| compound | symmetry | functional | calculated VBM–CBM gap [eV] |
|---|---|---|---|
| CdZn4Se2Te3 | Cm, no. 8 | DFT-HSE06 | 1.73 |